Ru (space group Fm3̄m), [110] compression with full transverse and shear relaxation; RPBE (remark: the structure may change to another form before the highest stress; past the first instability in r2SCAN); true compressive stress (at 16% compressive strain): 103.5 GPa; true compressive stress (at 17% compressive strain): 105.1 GPa; true compressive stress (at 18% compressive strain): 112.3 GPa; true compressive stress (at 20% compressive strain): 132.4 GPa; true compressive stress (at 22% compressive strain): 160.2 GPa; true compressive stress (at 24% compressive strain): 194.2 GPa
CoAl (space group Pm3̄m), [111] compression with full transverse and shear relaxation; RPBE (remark: past the first instability in r2SCAN); true compressive stress (at 30% compressive strain): 370.3 GPa
TiAl (space group P4/mmm), L1₀, uniaxial compressive stress along [110], all other stress components zero; r²SCAN; true compressive stress (at 0.8% compressive strain): 1.39 GPa; true compressive stress (at 2% compressive strain): 3.64 GPa; true compressive stress (at 4% compressive strain): 7.86 GPa; true compressive stress (at 6% compressive strain): 12.7 GPa; true compressive stress (at 8% compressive strain): 18.0 GPa; true compressive stress (at 10% compressive strain): 23.8 GPa